Simulation summary

As measured, MgO (magnesia, Fm-3m) has a band gap of 7.8 eV. With GW (G₀W₀@PBE), we obtain for wurtzite MgO in P6₃mc a calculated band gap of 5.6 eV.